{"formula": "unsupported w-ZnO(10-10) film (P6_3mc, 6 cation layers)", "case": "unpassivated slab, 2×1 in-plane supercell, 1 Be in place of Zn per 34 Å², dopants in the outermost cation plane", "xc": "PBEsol on r²SCAN+rVV10 geometries", "remark": "the same calculation in r2SCAN+rVV10 missed its lab check", "E_seg(Be) vs. slab center, negative means segregation is favored [eV per Be]": -0.235}
{"formula": "unsupported 6-cation-layer Hf0.5Zr0.5O2 (-111) slab cleaved from the monoclinic P21/c phase", "case": "Hf and Zr on alternating cation planes, unpassivated surfaces, 1 Be_Hf and 1 V_O per 44 Å² supercell, dopants in the first (outermost) cation layer", "xc": "r²SCAN+rVV10", "remark": "this method missed its lab check", "E_seg(Be) vs. slab center, negative means segregation is favored [eV per Be]": -2.192}